Calculated properties

monoclinic zirconium ditelluride in P21/m was studied in PET-OMAD-S (machine-learned potential), where its bulk modulus B equals 57 GPa.

rhombohedral CaBa2Br6 in R-3m was studied in rVV10, where its ΔE_f equals -2.36 eV atom⁻¹.

rhombohedral Ca4N2HI in R-3m was studied in optB88-vdW, where its CBM effective mass equals 0.77 m0.

InSnSb in P3m1 was studied in SCAN+rVV10, where its electronic density of states near the Fermi level (within about 0.2 eV) equals 0.367 states/eV per atom and its Fermi velocity averaged over the Fermi surface equals 10.05 10⁵ m/s.

orthorhombic K3InP2 in Ibam was studied in sX-LDA, where its calculated bandgap equals 0.98 eV.

Within DFT (r2SCAN), orthorhombic V2Mo in Fmmm is found to have a cell parameter a of 3.054 angstrom, a length of lattice vector b of 4.401 angstrom, a unit cell dimension c of 12.52 angstrom, a calculated density of 7.808 g/cm3 and an average nearest-neighbour interatomic distance of 2.551 angstrom.

Within SevenNet-l3i5 (machine-learned potential), BeHF in I212121 is found to have an average volume per atom of 11.0 Å³/atom.

tetragonal TiRuRh2 in P4/mmm was studied in MACE-MPA-0 (machine-learned potential) (remark: without LO-TO splitting), where its highest-frequency Γ mode without LO–TO splitting equals 192 1/cm.

Within DFT (r2SCAN), RbIBr2 in R-3m (on the lattice of CsIBr2) is found to have a lowest zone-center optical phonon frequency (negative if imaginary) of 28.10 1/cm, an average high-frequency dielectric constant of 3.355, a long-wavelength index of refraction (isotropic average) of 1.832 and a Δn (n_e − n_o) of 0.593.

Within PET-MAD-S 1.6+D3(BJ) (machine-learned potential), tetragonal GaAsS4 in I-4 is found to have a bulk modulus B of 26 GPa.

tetragonal Co2PdPt5 in I4/mmm (uniaxially strained by +1.2% along [001]) was studied in AM05, where its electronic density of states near the Fermi level (within about 0.2 eV) equals 1.478 states/eV per atom, its spin polarization around the Fermi energy equals -49.36 % and its largest local spin magnetic moment μ_spin equals 1.968 μB.

orthorhombic Ti2MoPd3Ge3 in Amm2 was studied in PET-OMAD-S (machine-learned potential), where its bulk modulus B equals 172 GPa.